Calculated properties

formula & space group & method & remark & result \\
\hline
MgCN$_{2}$ & R-3m & evGW@r2SCAN & doubtful: the step to a band edge, which was taken from another method's bands, may not hold here & calculated E$_{gap}$ 6.6 eV \\
In$_{2}$ZnGeO$_{6}$ & R-3 & GGA-PBEsol & - & enthalpy of formation -1.6 eV atom⁻¹ \\